Calculated properties

When MgPtTeO6 [P42nm, No. 102] is calculated with r²SCAN, the square root of the per-axis mean-square displacement (MSD) of Mg at 0 K is 0.047 Å, the square root of the per-axis mean-square displacement (MSD) of Pt at 0 K is 0.024 Å, the square root of the per-axis mean-square displacement (MSD) of Te at 0 K is 0.026 Å and the square root of the per-axis mean-square displacement (MSD) of O at 0 K is 0.053 Å.
We ran r²SCAN on Na2BaSi2O6 [P21, No. 4] and found that its square root of the per-axis mean-square displacement (MSD) of Na at 0 K is 0.066 Å, its square root of the per-axis mean-square displacement (MSD) of Ba at 0 K is 0.039 Å, its square root of the per-axis mean-square displacement (MSD) of Si at 0 K is 0.044 Å and its square root of the per-axis mean-square displacement (MSD) of O at 0 K is 0.062 Å.